Ta2AlC in P63/mmc, Pd on Ta's site | r2SCAN | local magnetic moment on Pd 0 Bohr magnetons | V_rel 1.5 Å^3 | shortest palladium-aluminum distance 2.47 Å | shortest palladium-carbon distance 2.60 Å | shortest palladium-tantalum distance 3.09 Å
RuSi (ruthenium monosilicide) in Pm-3m, diffusion of interstitial palladium | r2SCAN | μ(Pd) in the lowest-energy state 0 Bohr magnetons | relaxation volume Ω_rel of the lowest-energy state 28.4 Å^3 | nearest palladium-silicon separation in the lowest-energy state 2.57 Å | nearest palladium-ruthenium separation in the lowest-energy state 2.65 Å